First-principles data

Task: estimate the PBEsol+D3 result for BaMgSbH [P4/nmm, tetragonal].
Answer: elastic-constant Debye temperature TD 265.0 K

Task: estimate the DFT (LDA) result for Li5PTe [P4/mmm, tetragonal].
Answer: elastic-constant Debye temperature TD 431.9 K

Q: What does DFT (r2SCAN) give for HfCdGa2 [P4/mmm, tetragonal] (lattice fixed to that of HfZnGa2)?
A: The elastic-constant Debye temperature TD is 351.3 K.

Task: estimate the DFT (r2SCAN) result for La4TaAs2Te [P2/m, monoclinic].
Answer: elastic-constant Debye temperature TD 211.6 K

Task: estimate the DFT (r2SCAN) result for bcc Fe [Im-3m].
Answer: elastic-constant Debye temperature TD 427.1 K
In the lab, it shows a Debye temperature of 467 K (bulk Fe, approximate value).

Q: What does PET-OMat-S (machine-learned potential) give for BaGd2S3 [C2/m, monoclinic]?
A: The elastic-constant Debye temperature TD is 280.4 K.

Task: estimate the DFT (PBEsol) result for Nb11W [Cmmm, orthorhombic].
Answer: elastic-constant Debye temperature TD 243.6 K

Q: What does DFT (PBEsol) give for Sr3PbS4 [P4/mmm, tetragonal]?
A: The elastic-constant Debye temperature TD is 292.4 K.

Task: estimate the hybrid DFT (HSE06) result for Cs2Rb2Mg4Sb3As [I4mm, tetragonal] (lattice fixed to that of Cs2K2Mg4Sb3As).
Answer: elastic-constant Debye temperature TD 187.4 K

Q: What does hybrid DFT (HSE06) give for CaAsP2 [P-1, triclinic]?
A: The elastic-constant Debye temperature TD is 360.7 K.

Q: What does DFT (PBEsol) give for CrNi2 [Pnma]?
A: The elastic-constant Debye temperature TD is 512.2 K.

Q: What does DFT (PBEsol) give for BaVO3 [Cmmm, orthorhombic]?
A: The elastic-constant Debye temperature TD is 619.1 K.